formula & space group & case & method & remark & result \\
\hline
(11$\bar{2}$0) Mn$_3$Co$_3$Si$_2$ surface & #160 & thickness t = 7.9 Å & LDA & - & total magnetic moment per atom 1.56 Bohr magnetons per atom \\
Ti$_2$NbMo$_3$ & #38 & - & r²SCAN & - & formation energy -0.12 eV atom⁻¹ \\
(11$\bar{2}$0) TlAsTe$_2$ surface & #160 & thickness t = 10.4 Å & PET-OMat-S (machine-learned potential) & - & surface formation energy 0.17 J m-2 \\
TbZrSb & #139 & - & GGA-PBEsol & - & total magnetic moment per atom 2.06 Bohr magnetons per atom \\
Ta$_2$Co$_3$Al$_3$ & #115 & iron dopant on a cobalt site (next to 6 Al, 2 Co and 4 Ta), 1 out of 12 & r²SCAN & doubtful: it includes the strain energy of another functional's geometry & ΔE$_{sub}$ 0.14 eV \\
CoNi$_5$Ge$_2$ & #55 & zinc dopant on a germanium site, 1 out of 8 & GGA-PBEsol & - & electronic density of states near the Fermi level (within about 0.4 eV) 0.914 states/eV per atom; spin polarization near the Fermi level -32.74 %; M$_{tot}$ per cell 6.667 Bohr magnetons; highest spin magnetic moment among all atomic sites 0.948 Bohr magnetons \\
K$_2$SrZn$_2$S$_4$ & #12 & antimony dopant on a sulfur site (3-fold site), 1 out of 24 & r²SCAN+D3(BJ) & - & M$_{tot}$ per cell 1 Bohr magnetons; highest spin magnetic moment among all atomic sites 0.339 Bohr magnetons \\
(11$\bar{2}$0) BaNi$_3$ surface & #166 & thickness t = 12.2 Å & r²SCAN & - & mean nearest-neighbor separation 2.464 Å; slab thickness d between the centres of the outermost atoms 11.16 Å; minimum distance between any two atoms 2.310 Å \\
Ca$_4$Sn$_2$N & #141 & carbon dopant on a nitrogen site, 1 out of 4 & LDA & - & electronic density of states near the Fermi level (within about 0.4 eV) 0.458 states/eV per atom \\
La$_2$Mn$_2$O$_3$Se$_2$ & #139 & - & SevenNet-l3i5 (machine-learned potential) & not the ground state & cell volume per atom 18.5 A^3/atom \\
SrV2O6 & C2/c & - & vdW-DF2 & doubtful: it includes the strain energy of another functional's geometry & formation energy -2.95 eV atom⁻¹ \\
Sr$_4$ZnIn$_3$ & #123 & - & MACE-MPA-0 (machine-learned potential) & - & formation energy -0.37 eV atom⁻¹ \\
Y6Si2SbTe3 & P-1 & neutral Te vacancy (site 2 of 2), 36-atom cell, from the pure elements & BEEF-vdW & doubtful: it includes the strain energy of another functional's geometry & ΔE$_f$ 3.89 eV \\
Mg5LaY2 & I4/mmm & neutral B interstitial, 40-atom cell, from the pure elements & r²SCAN & - & ΔE$_f$ 0.24 eV \\
(10$\bar{1}$0) Zr$_6$GeBi$_2$ surface & #189 & thickness t = 6.6 Å & r²SCAN & - & mean nearest-neighbor separation 2.821 Å; slab thickness d between the centres of the outermost atoms 4.689 Å; minimum distance between any two atoms 2.731 Å \\
Mg$_2$SiO$_4$ & #164 & sodium dopant on a magnesium site (site 1 of 2), 1 out of 12 & GAM & - & ΔE$_{sub}$ 3.39 eV \\
powellite (CaMoO$_4$) & - & lutetium dopant on a molybdenum site, doped with 12.5% lutetium & HISS & - & calculated HOMO-LUMO energy gap ΔE$_{HL}$ 1.130 eV; M$_{tot}$ per cell 3 Bohr magnetons; highest spin magnetic moment among all atomic sites 0.678 Bohr magnetons \\
Ti$_3$TaSn$_2$ & #164 & - & r²SCAN+SOC & doubtful: it includes the strain energy of another functional's geometry & formation energy -0.33 eV atom⁻¹ \\
Sn$_2$TeSe$_6$ & - & neutral tin-on-selenium antisite (next to 1 Sn and 2 Te) in a sheet, 27-atom host supercell & HISS & doubtful & EA 4.70 eV \\
TiVO4 & Pmc21 & - & LDA & doubtful & calculated largest spacing between adjacent energy levels near the Fermi level 1.979 eV \\
Zr3CoNiSi3 & Amm2 & Au substituting for Ni, 1 in 6 & r²SCAN & - & electronic density of states near the Fermi level (within about 0.4 eV) 0.627 states/eV per atom \\
MnCo$_2$Si & #123 & neutral missing manganese atom, 32-atom simulation cell, with respect to the elemental phases & r²SCAN+rVV10 & - & ΔE$_f$ 3.19 eV \\
Ag$_2$SnSSe$_2$ & #8 & magnesium dopant on a silver site, 1 out of 12 & HSE06 & - & calculated largest spacing between adjacent energy levels near the Fermi level 0.710 eV; calculated HOMO-LUMO energy gap ΔE$_{HL}$ 0.000 eV \\
Pt2Pd10AsP & I4/mmm & - & r²SCAN & - & electronic density of states near the Fermi level (within about 0.4 eV) 0.696 states/eV per atom; mixing energy relative to PtPd$_5$As and PtPd$_5$P in the P4/mmm structure 2.742 meV per atom \\